Compound	Symmetry	System	Method	Remark	κ_L at room temperature with 1 × 10¹⁷ defects/cm³ [W/m-K]	Phonon thermal conductivity at room temperature and a defect density of 1 × 10¹⁸ cm⁻³ [W/m-K]	Phononic thermal conductivity at room temperature with 1 × 10¹⁹ defects per cubic centimetre [W/m-K]	Phonon thermal conductivity at room temperature and a defect density of 1 × 10²⁰ cm⁻³ [W/m-K]
4H-SiC	P63mc	Pd on C's site, 4H polytype, hexagonal (h) C site, neutral, averaged over directions	PBEsol (partly with r2SCAN force constants) + T-matrix and Boltzmann transport	the same calculation in r2SCAN missed its lab check; from a small supercell, whose images affect the defect strongly	419	384	278	124